DFT results

PBEsol gives TaWMo2 (space group Fm-3m, no. 225) an orientationally averaged unscreened plasma frequency of 7.610 eV, a bulk resistivity × MFP, directional mean of 7.323 10⁻¹⁶ Ω m², a Poisson's ratio (Voigt–Reuss–Hill average) of 0.304, a speed of sound (longitudinal, polycrystalline) of 5.508 km s⁻¹, an aggregate shear-wave velocity V_S of 2.922 km s⁻¹ and an elastic Debye temperature θ_D of 386.8 K.